DFT results

[rMS-RPBEl] hexagonal Pd₂Si₃ (No. 194): near-Fermi-level density of states (DOS, window half-width ≈ 0.2 eV) = 0.266 states/eV per atom